Computed values

PBEsol ΔSCF on r2SCAN+rVV10 geometries gives a surface Al atom (bonded to 3 O, and to F of the adsorbate; 0.2 Å above the adsorbate-free surface's top heavy atom) beside intact adsorbed octafluorocyclobutane on clean (0001) face of Al2O3 in the alpha phase (adsorption density 0.73 nm⁻²) (remark: its lab check passed, but had no case like this; its calibration, in a metal, may not carry over) a core-level Al 2p3/2 binding energy (from the vacuum level of the adsorbate-free surface, calibrated to one measured line) of 78.93 eV.